Calculated properties

a K4ZnP2(11-20) slab (R-3m, No. 166) (8.5 Å film) was studied in PBE, where its surface energy per unit area equals 0.3 J m-2. Within EAM (force field), a W4Mo(010) slab (Fmmm, No. 69) (6.8 Å film) is found to have a surface energy per unit area of 2.5 J m-2. The (110) surface of zinc-blende GaAs (F-43m) (10.2 Å film) was studied in PBE+D3(BJ) (remark: doubtful: it includes the strain energy of another functional's geometry), where its surface energy per unit area equals 0.8 J m-2. When it is measured, the surface energy is 0.76 J/m² (single crystal, (110) face, double cantilever beam). Within PBE, the (001) surface of KNa2AuO2 (Pnnm) (5.9 Å film) is found to have a surface energy per unit area of 0.6 J m-2. a NbW(010) slab (Cmmm, No. 65) (6.8 Å film) was studied in r2SCAN (remark: doubtful: it includes the strain energy of another functional's geometry), where its surface energy per unit area equals 2.9 J m-2. Within LDA, a zirconium titanate(010) slab (P2_1/m, No. 11) (7.2 Å film) (remark: doubtful: it includes the strain energy of another functional's geometry) is found to have a surface energy per unit area of 0.9 J m-2. Within PET-OMat-S (machine-learned potential), the (11-20) surface of TaCo2Cu (P3m1) (4.0 Å film) is found to have a surface energy per unit area of 1.9 J m-2. Within PBE+D3, an alpha-quartz silica(0001) slab (P3_221, No. 154) (9.1 Å film) (remark: doubtful: it includes the strain energy of another functional's geometry) is found to have a surface energy per unit area of 2.3 J m-2. In the lab, SiO2 (quartz, P3121) shows a mean surface energy of 0.78 J/m² (powder). Within CHGNet 0.3.0 (machine-learned potential), a rock-salt erbium phosphide(001) slab (5.6 Å film) (remark: not the ground state) is found to have a surface energy per unit area of 0.4 J m-2. Within PBE, a titanium monosilicide(010) slab (Cmmm, No. 65) (8.3 Å film) (remark: doubtful: it includes the strain energy of another functional's geometry) is found to have a surface energy per unit area of 1.2 J m-2. Within PBE, the (001) surface of C54 TiSi2 (Fddd) (10.6 Å film) (remark: doubtful: it includes the strain energy of another functional's geometry) is found to have a surface energy per unit area of 1.9 J m-2. a ScInN2(11-20) slab (P3m1, No. 156) (7.1 Å film) was studied in optB88-vdW (remark: doubtful: it includes the strain energy of another functional's geometry), where its surface energy per unit area equals 1.7 J m-2. Within PBEsol, the (0001) surface of 4H-Au (P63/mmc) (7.2 Å film) is found to have a surface energy per unit area of 1.0 J m-2. Experimentally, Au (Fm-3m) has a mean surface energy of 1.39 J/m² (polycrystal). a PdNiGe2(100) slab (Pmn2_1, No. 31) (5.2 Å film) was studied in r2SCAN (remark: doubtful: it includes the strain energy of another functional's geometry), where its surface energy per unit area equals 1.3 J m-2. a rhombohedral indium oxide(0001) slab (4.9 Å film) was studied in r2SCAN (remark: doubtful: it includes the strain energy of another functional's geometry), where its surface energy per unit area equals 1.4 J m-2. a NaCl-type yttrium antimonide(110) slab (13.0 Å film) was studied in WC (remark: doubtful: it includes the strain energy of another functional's geometry), where its surface energy per unit area equals 1.2 J m-2. Within PBE, the (110) surface of zinc-blende GaBi (F-43m) (11.4 Å film) is found to have a surface energy per unit area of 0.3 J m-2. Within r2SCAN, the (100) surface of rutile SnO2 (P42/mnm) (14.5 Å film) is found to have a surface energy per unit area of 1.5 J m-2. a face-centered tetragonal indium(110) slab (4.9 Å film) was studied in PBE, where its surface energy per unit area equals 0.4 J m-2. When In (I4/mmm) is measured, the mean surface energy is 0.6 J/m². a rhombohedral perovskite cesium germanium chloride(11-20) slab (7.7 Å film) was studied in PBE, where its surface energy per unit area equals 0.0 J m-2. a PdNiSeTe(11-20) slab (P3m1, No. 156) (7.9 Å film) was studied in PBE, where its surface energy per unit area equals 0.4 J m-2. The (11-20) surface of Ti3NbAl2C2 (P3m1) (7.7 Å film) was studied in PBE, where its surface energy per unit area equals 2.5 J m-2. The (10-10) surface of TiCrP (P-62m) (11.1 Å film) was studied in r2SCAN (remark: doubtful: it includes the strain energy of another functional's geometry), where its surface energy per unit area equals 2.7 J m-2. The (110) surface of MgZnHF3 (Cmcm) (4.5 Å film) was studied in PBEsol, where its surface energy per unit area equals 0.4 J m-2.